Simulation summary

WMoY2O8 in C2 was studied in MACE-MPA-0 (machine-learned potential) (remark: doubtful: the cell and its end members may not have kept one structure), where its alloy formation enthalpy from the C2/c parent compounds YWO4 and YMoO4 equals -2.153 meV/atom.